r2SCAN+rVV10 predicts that a free-standing (111) film of 5 cation layers cut from monoclinic (P21/c) ZrO2 (with 1 × (O replaced by 2 Cl) on each face per 49 Å² cell) (remark: not checked against measurements) has an in-plane surface stress τ in the direction of the 7.33 Å cell vector (positive in tension) of 2.13 N/m, an in-plane surface stress normal to the 7.33 Å lattice vector (positive = tensile) of 1.11 N/m and an absolute off-diagonal component of the surface stress tensor, with one axis along the 7.33 Å cell edge of 0.73 N/m.